[DFT (r2SCAN)] hexagonal Ta2NbWS8 (No. 187), neutral interstitial H atom, 36 atoms per supercell, pure elements as reference (remark: doubtful: it includes the strain energy of another functional's geometry): formation energy = -0.53 eV
[DFT (r2SCAN)] cubic NbRhCo4 (No. 216), neutral missing Co atom, 24 atoms per supercell, pure elements as reference: formation energy = 1.40 eV
[DFT (PBEsol)] tetragonal ScRuFe2C (No. 123), neutral Ru antisite on the Fe site, 30 atoms per supercell, pure elements as reference (remark: doubtful): formation energy = 0.05 eV
[r²SCAN+rVV10] rhombohedral BaIr (No. 166), neutral missing Ir atom, 28-atom simulation cell, Ba-rich chemical potentials (remark: doubtful: it includes the strain energy of another functional's geometry): formation energy = 0.94 eV